Calculated properties

Calculations on the reaction GeCl4(g) → GeCl3* + Cl* (dissociative adsorption) at two bonded surface atoms (bare Si and bare Si) on Si(110) with H termination away from the reaction site (1.25 nm² surface cell) with r2SCAN+rVV10 yield a bond distance of the new Ge-Si bond in the product state of 2.46 Å and a bond distance of the new Cl-Si bond in the product state of 2.08 Å.